Computed values

Task: estimate the HSE06 result for a La$_\text{Al}$ center in Ga$_7$AlAs$_8$ in #216 (an ordered alloy) (remark: this charge state isn't settled).
Answer: shortest La–As bond length, q = +1 2.79 Å and off-center distance of the La dopant, charge state +1 1.02 Å